DFT results

Formula & Symmetry & System & Functional & Remark & Result \\
\hline
NiSi & Pnma & free-standing 1.84 nm thick (010) film, 11 atomic layers, with 3.5 O atoms/nm² adsorbed in an ordered layer on the top face, 300 K, current along [100] & PBEsol on rescaled r2SCAN geometries & not checked against measurements & ballistic conductance per width (Fermi level shifted by -0.2 eV) 10.5 G₀/nm; ballistic conductance per width (Fermi level shifted by -0.1 eV) 11.1 G₀/nm; ballistic conductance per width (Fermi level shifted by +0.1 eV) 12.5 G₀/nm; ballistic conductance per width (Fermi level shifted by +0.2 eV) 12.9 G₀/nm \\
Rh & Fm-3m & freestanding 0.88-nm-thick (111)-oriented thin film, at 300 K, for charge transport in the [10-1] direction in a slab of 4 atomic planes & RPBE on rescaled r2SCAN geometries & not checked against measurements & ballistic conductance per width 21.2 G₀/nm; ballistic conductance per cross-sectional area 1.84 ×10¹⁵ S/m²; ratio to the bulk's ballistic conductance per area 0.815; ratio to the bulk's conductivity (at the same constant relaxation time) 0.702 \\
IrAl intermetallic & Pm-3m & freestanding 0.43-nm-thick (111)-oriented thin film, thickness 5 atomic layers, two Al-terminated surfaces, T = 300 K, I ∥ [10-1] & PBEsol on rescaled r2SCAN geometries & not checked against measurements & ballistic conductance per width 4.27 G₀/nm; ballistic conductance per cross-sectional area 0.766 ×10¹⁵ S/m²; ratio to the bulk's ballistic conductance per area 2.39; ratio to the bulk's conductivity (at the same constant relaxation time) 1.46 \\
platinum silicide PtSi & Pnma & freestanding 0.18-nm-thick (010)-oriented thin film, conduction along [001] at 300 K, thickness of 1 atomic plane & RPBE on rescaled r2SCAN geometries & not checked against measurements; as cut, the layer is separate chains rather than a bonded sheet; partly reconstructed from the ideal cut & ballistic conductance per width (Fermi level shifted by -0.2 eV) 1.41 G₀/nm; ballistic conductance per width (Fermi level shifted by -0.1 eV) 0.838 G₀/nm; ballistic conductance per width (Fermi level shifted by +0.1 eV) 0.367 G₀/nm; ballistic conductance per width (Fermi level shifted by +0.2 eV) 0.579 G₀/nm \\
TiSi2 & Fddd & free-standing 1.07 nm thick (001) film, with a the shortest axis and c the longest, 5 atomic layers, with 5.1 H atoms/nm² adsorbed in an ordered layer on the top face, 300 K, current along [1-10] & RPBE on rescaled r2SCAN geometries & not checked against measurements & ballistic conductance per width (Fermi level shifted by -0.2 eV) 5.74 G₀/nm; ballistic conductance per width (Fermi level shifted by -0.1 eV) 5.04 G₀/nm; ballistic conductance per width (Fermi level shifted by +0.1 eV) 5.22 G₀/nm; ballistic conductance per width (Fermi level shifted by +0.2 eV) 6.53 G₀/nm \\
molybdenum silicide MoSi2 & I4/mmm & freestanding 0.78-nm-thick (001)-oriented thin film, 6-atomic-layer slab, both surfaces Si-terminated, unrelaxed spacing of 1.29 Å to the subsurface Mo layer, ordered Cl adlayer (9.7 atoms/nm²) on the top surface, T = 300 K, transport along [110] & r2SCAN & not checked against measurements; the adsorbed atoms are so close that they probably repel and overlap & ballistic conductance per width (Fermi level shifted by -0.2 eV) 4.78 G₀/nm; ballistic conductance per width (Fermi level shifted by -0.1 eV) 4.71 G₀/nm; ballistic conductance per width (Fermi level shifted by +0.1 eV) 6.16 G₀/nm; ballistic conductance per width (Fermi level shifted by +0.2 eV) 6.45 G₀/nm \\
tungsten silicide WSi2 & I4/mmm & freestanding 0.68-nm-thick (110)-oriented thin film, 3 atomic layers thick, top surface covered by an ordered nitrogen overlayer at 5.6 atoms nm⁻², T = 300 K, current ∥ [1-1-1] & RPBE on rescaled r2SCAN geometries & not checked against measurements & ballistic conductance per width (Fermi level shifted by -0.2 eV) 6.67 G₀/nm; ballistic conductance per width (Fermi level shifted by -0.1 eV) 6.22 G₀/nm; ballistic conductance per width (Fermi level shifted by +0.1 eV) 5.68 G₀/nm; ballistic conductance per width (Fermi level shifted by +0.2 eV) 4.80 G₀/nm \\
Cu & Fm-3m & freestanding 0.88-nm-thick (110)-oriented thin film, at 300 K, for charge transport in the [001] direction in a slab of 7 atomic planes & PBEsol on rescaled r2SCAN geometries & not checked against measurements & ballistic conductance per width 11.1 G₀/nm; ballistic conductance per cross-sectional area 0.978 ×10¹⁵ S/m²; ratio to the bulk's ballistic conductance per area 0.875; ratio to the bulk's conductivity (at the same constant relaxation time) 0.775 \\
Co & Fm-3m & free-standing 0.73 nm thick (110) film, 6 atomic layers, 300 K, current along [1-10] & RPBE on rescaled PBEsol geometries & not checked against measurements & ballistic conductance per width (Fermi level shifted by -0.2 eV) 13.4 G₀/nm; ballistic conductance per width (Fermi level shifted by -0.1 eV) 13.1 G₀/nm; ballistic conductance per width (Fermi level shifted by +0.1 eV) 12.0 G₀/nm; ballistic conductance per width (Fermi level shifted by +0.2 eV) 12.8 G₀/nm \\
W & Im-3m & free-standing 0.63 nm thick (100) film, 4 atomic layers, 300 K, current along [001] & r2SCAN & not checked against measurements; magnetic here, unlike the bulk, perhaps spuriously; functionals differ widely on its moments & ballistic conductance per width 7.60 G₀/nm; ballistic conductance per cross-sectional area 0.928 ×10¹⁵ S/m²; ratio to the bulk's ballistic conductance per area 1.06; ratio to the bulk's conductivity (at the same constant relaxation time) 0.586; share of the ballistic conductance in the majority spin channel 48 % \\
CoSi & P213 & free-standing 0.66 nm thick (100) film, 12 atomic layers, both faces Co/Si-terminated and cut 0.87 Å above the next Co/Si layer, 300 K, current along the less conductive in-plane <100> axis & r2SCAN & not checked against measurements; magnetic here, unlike the bulk, perhaps spuriously; functionals differ widely on its moments & ballistic conductance per width 3.21 G₀/nm; ballistic conductance per cross-sectional area 0.378 ×10¹⁵ S/m²; ratio to the bulk's ballistic conductance per area 5.75; ratio to the bulk's conductivity (at the same constant relaxation time) 8.96; share of the ballistic conductance in the majority spin channel 64 % \\
nickel silicide NiSi2 & Fm-3m & freestanding 4.97-nm-thick (111)-oriented thin film, [1-21] transport at 300 K, 48 atomic layers, two Si-terminated surfaces with an as-cut outer Si–Ni interlayer distance of 0.78 Å & PBEsol on rescaled r2SCAN geometries & not checked against measurements & ballistic conductance per width 32.1 G₀/nm; ballistic conductance per cross-sectional area 0.500 ×10¹⁵ S/m²; ratio to the bulk's ballistic conductance per area 0.821; ratio to the bulk's conductivity (at the same constant relaxation time) 0.657 \\
molybdenum nitride Mo2N & I4_1/amd & freestanding 0.79-nm-thick (001)-oriented thin film, 12 atomic layers, 300 K, current along the more conductive in-plane <100> axis & PBEsol + non-self-consistent spin-orbit coupling on rescaled r2SCAN geometries & not checked against measurements & ballistic conductance per width (Fermi level shifted by -0.2 eV) 7.99 G₀/nm; ballistic conductance per width (Fermi level shifted by -0.1 eV) 7.94 G₀/nm; ballistic conductance per width (Fermi level shifted by +0.1 eV) 7.21 G₀/nm; ballistic conductance per width (Fermi level shifted by +0.2 eV) 7.31 G₀/nm \\
NiAl intermetallic & Pm-3m & freestanding 0.74-nm-thick (111)-oriented thin film, 9 atomic layers, Al-terminated on both sides, ordered N adlayer of 7.1 atoms/nm² on the top surface, T = 300 K, transport along [1-21] & RPBE on rescaled r2SCAN geometries & not checked against measurements & ballistic conductance per width (Fermi level shifted by -0.2 eV) 4.72 G₀/nm; ballistic conductance per width (Fermi level shifted by -0.1 eV) 5.62 G₀/nm; ballistic conductance per width (Fermi level shifted by +0.1 eV) 4.88 G₀/nm; ballistic conductance per width (Fermi level shifted by +0.2 eV) 4.73 G₀/nm \\
Os & P6_3/mmc & freestanding 0.69-nm-thick (11-20)-oriented thin film, at 300 K, for charge transport in the [0001] direction in a slab of 5 atomic planes & r2SCAN & not checked against measurements & ballistic conductance per width 12.5 G₀/nm; ballistic conductance per cross-sectional area 1.41 ×10¹⁵ S/m²; ratio to the bulk's ballistic conductance per area 0.983; ratio to the bulk's conductivity (at the same constant relaxation time) 0.484 \\
RuSi & Pm-3m & free-standing 0.41 nm thick (110) film, 2 atomic layers, 300 K, current along [001] & RPBE on rescaled r2SCAN geometries & not checked against measurements & ballistic conductance per width (Fermi level shifted by -0.2 eV) 5.50 G₀/nm; ballistic conductance per width (Fermi level shifted by -0.1 eV) 5.09 G₀/nm; ballistic conductance per width (Fermi level shifted by +0.1 eV) 5.01 G₀/nm; ballistic conductance per width (Fermi level shifted by +0.2 eV) 4.77 G₀/nm \\
titanium nitride TiN & Fm-3m & freestanding 0.64-nm-thick (100)-oriented thin film, at 300 K, for charge transport in the [001] direction in a slab of 3 atomic planes & r2SCAN & not checked against measurements & ballistic conductance per width (Fermi level shifted by -0.2 eV) 8.80 G₀/nm; ballistic conductance per width (Fermi level shifted by -0.1 eV) 8.85 G₀/nm; ballistic conductance per width (Fermi level shifted by +0.1 eV) 8.93 G₀/nm; ballistic conductance per width (Fermi level shifted by +0.2 eV) 9.11 G₀/nm \\
RuAl & Pm-3m & free-standing 0.75 nm thick (100) film, 5 atomic layers, both faces Al-terminated, with 5.6 F atoms/nm² adsorbed in an ordered layer on the top face, 300 K, current along [010] & r2SCAN & not checked against measurements & ballistic conductance per width 5.91 G₀/nm; ballistic conductance per cross-sectional area 0.614 ×10¹⁵ S/m²; ratio to the bulk's ballistic conductance per area 0.485; ratio to the bulk's conductivity (at the same constant relaxation time) 0.443; ratio to the clean film's ballistic conductance (along the same crystal direction) 1.23 \\
RhAl & Pm-3m & free-standing 0.42 nm thick (110) film, 2 atomic layers, 300 K, current along [001] & r2SCAN & not checked against measurements & ballistic conductance per width (Fermi level shifted by -0.2 eV) 5.47 G₀/nm; ballistic conductance per width (Fermi level shifted by -0.1 eV) 5.14 G₀/nm; ballistic conductance per width (Fermi level shifted by +0.1 eV) 4.64 G₀/nm; ballistic conductance per width (Fermi level shifted by +0.2 eV) 4.77 G₀/nm \\
cobalt silicide CoSi2 & Fm-3m & freestanding 4.91-nm-thick (111)-oriented thin film, [10-1] transport at 300 K, 48 atomic layers, two Si-terminated surfaces with an as-cut outer Si–Co interlayer distance of 0.77 Å & PBEsol on rescaled r2SCAN geometries & not checked against measurements & ballistic conductance per width 47.2 G₀/nm; ballistic conductance per cross-sectional area 0.744 ×10¹⁵ S/m²; ratio to the bulk's ballistic conductance per area 0.926; ratio to the bulk's conductivity (at the same constant relaxation time) 0.761 \\
niobium phosphide NbP & I4_1md & freestanding 0.5-nm-thick (100)-oriented thin film, at 300 K, for charge transport in the [001] direction in a slab of 3 atomic planes & PBEsol on rescaled r2SCAN geometries & not checked against measurements; functionals differ widely on its moments & ballistic conductance per width 1.43 G₀/nm; ballistic conductance per cross-sectional area 0.222 ×10¹⁵ S/m²; ratio to the bulk's ballistic conductance per area 8.27; ratio to the bulk's conductivity (at the same constant relaxation time) 3.65; share of the ballistic conductance in the majority spin channel 59 % \\
niobium arsenide NbAs & I4_1md & freestanding 1.13-nm-thick (112)-oriented thin film, asymmetric slab of 10 atomic layers, Nb-terminated top surface, T = 300 K, transport along [1-10] & PBEsol on rescaled r2SCAN geometries & not checked against measurements; functionals differ widely on its moments & ballistic conductance per width (Fermi level shifted by -0.2 eV) 2.96 G₀/nm; ballistic conductance per width (Fermi level shifted by -0.1 eV) 3.92 G₀/nm; ballistic conductance per width (Fermi level shifted by +0.1 eV) 3.02 G₀/nm; ballistic conductance per width (Fermi level shifted by +0.2 eV) 2.88 G₀/nm \\
Ru & P63/mmc & free-standing 1.76 nm thick (11-20) film, 13 atomic layers, 300 K, current along [1-100] & RPBE on rescaled r2SCAN geometries & not checked against measurements; functionals differ widely on its moments & ballistic conductance per width 16.9 G₀/nm; ballistic conductance per cross-sectional area 0.734 ×10¹⁵ S/m²; ratio to the bulk's ballistic conductance per area 0.531; ratio to the bulk's conductivity (at the same constant relaxation time) 0.241; share of the ballistic conductance in the majority spin channel 52 % \\
Au & Fm-3m & freestanding 3.1-nm-thick (100)-oriented thin film, at 300 K, for charge transport in the [011] direction in a slab of 15 atomic planes & r2SCAN & not checked against measurements & ballistic conductance per width 35.2 G₀/nm; ballistic conductance per cross-sectional area 0.882 ×10¹⁵ S/m²; ratio to the bulk's ballistic conductance per area 0.977; ratio to the bulk's conductivity (at the same constant relaxation time) 0.926 \\